First-principles data

1. gas-phase dissociation Ru(allyl)I(CO)⁻ → RuI(CO) + allyl⁻: ωB97M-V//ωB97X-D3(BJ) (remark: not checked against measurements; a ground state's spin is unsure) D(0 K) 4.67 eV
2. a-InGaZnO$_4$ (low density, 5.24 g/cc), Ga atom (neighbours O at 1.81, 1.82 and 1.82 Å; H at 1.72 Å; nearest metal Ga at 3.22 Å; 1.72 Å from the defect) at an O vacancy holding two H (charge +2; as one H on metal and a hydroxyl; the missing O was bonded to 2 Ga and 2 Zn; nearest metals Ga at 1.8 Å, Ga at 1.9 Å, Zn at 2.6 Å, Zn at 3.4 Å and Zn at 3.6 Å): r2SCAN (remark: not checked against measurements; a learned potential made the glass; includes a lasting rearrangement of the glass; without the cell's charged background, about 0.2 eV higher per unit of positive charge; with the core hole its sign may differ) initial-state ΔBE(Ga 1s) vs. the Ga mean in the defect-free film 0.40 eV, change in the atom's initial-state Ga 1s binding energy on introducing the defect 0.41 eV
3. bare C54-TiSi$_2$(001) slab, reaction [C4H7O]* + Ru(tmm)(CO)3 → [C4H7O]Ru(tmm)(CO)2* + CO (Ru(tmm)(CO)3 = tricarbonyl(trimethylenemethane)ruthenium) at a full inhibitor layer of butanal (bound by butanal → C4H7O* + H*; 3.8 per nm²), less one molecule per cell,, 1.57 nm² slab cell, gas phase at 10 Pa: transition-state theory on r²SCAN+rVV10 (remark: not checked against measurements; a spectator ligand has slipped on or left its metal; the slab has a lower form; with estimated vibrations) log10 of the net rate per site in s⁻¹ at 150 °C, for this reaction in the absence of competing ones -15.0, log10 of the net rate per site in s⁻¹ at 250 °C, for this reaction in the absence of competing ones -12.2, log10 of the net rate per site in s⁻¹ at 350 °C, for this reaction in the absence of competing ones -10.4
4. amorphous HfO$_2$ with 6.7 OH/nm², reaction O-[C3H9Si]* + Hf(NMe2)4 → O-Hf(NMe2)3* + [C3H9Si]NMe2 (Hf(NMe2)4 = tetrakis(dimethylamido)hafnium) at a full inhibitor layer of methoxytrimethylsilane (bound by SiMe3(OMe) + H* → SiC3H9* + CH4O; 2.5 per nm²), less one molecule per cell,, 1.19 nm² supercell: r²SCAN+rVV10 (remark: not checked against measurements; one patch of a glass that a learned potential made) energy of the transition state with respect to the separated reactants 0.28 eV, activation barrier relative to the adsorbed state 1.29 eV, ΔE$_{rxn}$ (separated reactants → adsorbed products) -0.84 eV, net reaction energy with reactants and products at infinite separation -0.65 eV
5. a free-standing (0001) film of 6 cation layers cut from wurtzite (P63mc) AlN, 2×2 cell, with 2 × (NH2⁻ added on the positive face and H⁺ added on the negative face) per 33 Å² cell: r²SCAN+rVV10 (remark: not checked against measurements; includes the effect of the field from its faces' net charge) surface excess stress per side of the slab, parallel to the 6.20 Å cell axis (negative if compressive) -2.89 N/m, excess stress per surface transverse to the 6.20 Å cell edge (positive values tensile) -4.56 N/m, unsigned excess shear stress τ per film face along the cell's 6.20 Å side 0.03 N/m
6. reaction SbH$_2$I(g) + e⁻ → SbHI⁺(g) + H⁻(g) + e⁻: B2GP-PLYP-D3(BJ)//ωB97X-D3(BJ) (remark: not checked against measurements) thermochemical threshold at 0 K 10.10 eV
7. 4H-SiC, pair made of a substitutional S impurity at the C site and interstitial O, 4H polytype, charge 0, Cs symmetry, local vibrational mode: the highest of 2: RPBE at r²SCAN's lattice (remark: the structure may be metastable in r2SCAN; may lie within the host's longitudinal optical band) harmonic vibrational wavenumber 977 cm⁻¹
8. the reactant complex of the gas-phase ligand exchange Ir(acac)(CO)2 + AlI3 → IrI(CO)2 + Al(acac)I2, singlet; acac: acetylacetonate: ωB97M-V//ωB97X-D3(BJ) (remark: not checked against measurements) H − H(separated reactants) at 298 K -102.1 kJ/mol